[HSE06] ordered FrAg2CuTe0.5S1.5 (Cm): E_f = -0.54 eV atom⁻¹